DFT results

Within r2SCAN molecular dynamics, the recoil ejection of O from the surface of fluorinated bixbyite Y2O3(111) bearing 3.1 F per nm² in bridging sites (individual trajectory of oxygen recoiling perpendicularly outward from 1.78 Å below the slab's highest atom, initial kinetic energy 12.23 eV, 4 O–Y bonds to the surface, 0 K, 1.94 nm² cell) is found to have a normal kinetic energy of the O atom at 4.48 fs of 11.59 eV, a normal kinetic energy of the O atom at 9.16 fs of 10.18 eV, a normal kinetic energy of the O atom at 13.35 fs of 8.50 eV, a normal kinetic energy of the O atom at 19 fs of 6.20 eV, a normal kinetic energy of the O atom at 25.59 fs of 4.51 eV and a normal kinetic energy of the O atom at 31.81 fs of 3.63 eV.

The recoil ejection of O from the surface of bare Cu2O(111) (kick along the outward normal to the O atom, which has 4 O-Cu bonds to the surface and lies 1.14 Å below the highest atom, 1.24 nm² cell at 0 K, one trajectory after a recoil of 7.456 eV) was studied in r2SCAN molecular dynamics, where its normal kinetic energy of the O atom at 5.78 fs equals 6.82 eV, its normal kinetic energy of the O atom at 11.86 fs equals 6.08 eV, its normal kinetic energy of the O atom at 17.33 fs equals 4.79 eV, its normal kinetic energy of the O atom at 25.28 fs equals 2.65 eV, its normal kinetic energy of the O atom at 36.19 fs equals 1.45 eV and its normal kinetic energy of the O atom at 48.06 fs equals 0.90 eV.